an O vacancy with added N near the interface of SiO2 on Si(001) (model 3), 0.3 Å into the Si from interface 1
functional: TASK
remark: one site in one model; a metastable level in HSE06; the same calculation in HSE06 missed its lab check
E(0/-1) − E$_{V}$, with E$_{V}$ of Si: 0.15 eV

post-reaction complex for the gas-phase ligand metathesis SiHCl$_{3}$ + In(CH$_{3}$)$_{3}$ → SiHCl$_{2}$CH$_{3}$ + In(CH$_{3}$)$_{2}$Cl, singlet spin state
functional: ωB97M-V//ωB97X-D3(BJ)
remark: not checked against measurements
enthalpy minus the summed enthalpies of the isolated reactants, all at 298 K: -118.0 kJ mol⁻¹